First-principles data

Task: estimate the PET-OMat-S (machine-learned potential) result for tungsten silicide (WSi₂) [Fm3̄m].
Answer: relative total energy (P6222 phase taken as zero) 788.1 meV atom⁻¹